First-principles data

Compound; Symmetry; System; lab value; Method; Result
ordered In0.5Al0.5N; P-4m2; -; In0.5Al0.5N (alloy, wurtzite, P63mc): optical gap 2.56 eV (film, sputtered on sapphire, degenerate n-type 10^20-10^21 cm-3, Burstein-Moss shifted); HSE03; theoretical E_gap 2.1 eV
alpha-Co; P6_3/mmc; -1.2% (0001) biaxial strain; -; PET-OMat-S (machine-learned potential); lowest ω_opt(Γ) (< 0 if imaginary) 159.2 cm-1